[PBEsol] YHf₂N₃ (101̄2) (P3̄m1): surface energy σ = 1.56 J/m^2
[r²SCAN] Zr₃Ge (510) (P4₂/n): work function Φ = 3.54 eV
[r²SCAN] Y₂ZnTe (Cmcm): average volume per atom = 26.6 Å³ per atom
[r2SCAN+rVV10] ScO2 (C2/m): energy separation to the next conduction band at the CBM = 0.55 eV, smallest energy separation to the next band among states near the valence band maximum = 0.00 eV, lowest hole effective mass in any crystal direction = 1.40 mₑ, hole effective mass in the heaviest direction = 10.26 mₑ, abs(E_v↑ − E_v↓) = 0.00 eV, energy separation to the next band at the valence band maximum = 0.05 eV